compound; space group; system; theory; remark; result
vanadium diboride; P6₃/mmc; -; r²SCAN+rVV10; -; density of states within about 0.4 eV of the Fermi level 0.208 states/eV per atom
Ca₂Al₃SnGe₄; Cm; -; HSE06; -; density of states within about 0.4 eV of the Fermi level 0.186 states/eV per atom
Sn₂GeSi₉; P3m1; -1.2% [0001] uniaxial strain; r²SCAN-L; -; "density of states within about 0.4 eV of the Fermi level 0.100 states/eV per atom; energy relative to the unstrained cell 2.009 meV/atom; uniaxial stress, positive in tension -2.071 GPa"
Mg₂ScWO₆; R3; -; HSE06; doubtful: the run may have ended in a false, metastable or unconverged electronic or spin state; density of states within about 0.4 eV of the Fermi level 0.420 states/eV per atom